First-principles data

## Ti2MoFe6 [I4_1/amd, tetragonal], (102) surface
r2SCAN meta-GGA results
surface energy: 2.73 J/m²

## Mn2NbSb [I4/mmm, tetragonal], (211) surface
r2SCAN meta-GGA results
work function: 4.34 eV

## MoB2O6 [Pmn2_1, orthorhombic]
r2SCAN meta-GGA results
density: 3.28 g/cm³
energy above competing phases: 33 meV/atom
cohesive energy: 6.20 eV/atom

## Li3BaHoO4 [P2_1/m, monoclinic]
r2SCAN meta-GGA results
formation energy: -2.70 eV per atom